- Mo in Im-3m, (110) surface, 8.9 Å film: r2SCAN+SOC mean density of states in a window of roughly ±0.2 eV centred on E$_{F}$ 0.867 states/eV per atom
- WMo3Se5Te3 in P3m1, neutral Se vacancy (site 2 of 5), 36-atom cell, from the pure elements: vdW-DF-C09 (remark: doubtful: it includes the strain energy of another functional's geometry) E$_{f}$ 3.45 eV
- monoclinic TaNbAsP in Cm, No. 8: r²SCAN average nearest-neighbor distance around P (CN = 6) 2.553 Å, average nearest-neighbor distance around As (CN = 6) 2.607 Å
- trigonal AgBiAsI in P3m1, No. 156: PET-OMat-S (machine-learned potential) formation energy per atom -0.12 eV/atom
- Fe3Co2Pt in P2/m, (100) surface, 19.0 Å film: PBE work function φ 4.86 eV
- tetragonal TiTaO$_{4}$ in I4$_{1}$md, No. 109: r²SCAN largest on-site spin moment 0.626 μB
- Pb4SnS5 in I4/mmm, Bi substituting for Pb (site 2 of 2), 25% Bi: PBEsol a 4.164 Å, c lattice constant 29.13 Å, mean distance between the dopant and its 6 nearest neighbours 2.914 Å, relative variation of the volume per atom -0.089 %
- Ti2MnCo in P4/mmm: PBEsol bulk modulus B 199 GPa
- SnSi3CGe3 in Cm, (010) surface, 9.6 Å film: PBE (remark: doubtful: it includes the strain energy of another functional's geometry) E$_{surf}$ 1.08 J m-2
- orthorhombic In$_{2}$AlAs$_{2}$Sb in Imm2, No. 44: PET-MAD-S 1.6+D3(BJ) (machine-learned potential) volume per atom 28.2 Å³ per atom
- Zr$_{2}$TiSe$_{6}$, neutral titanium vacancy defect in a sheet, 36-atom supercell, elemental reference states: SevenNet-0 (machine-learned potential) E$_{f}$ 4.69 eV
- VCo2NiSi2 in Pmn21, (100) surface, 7.3 Å film: PBE E$_{surf}$ 2.24 J m-2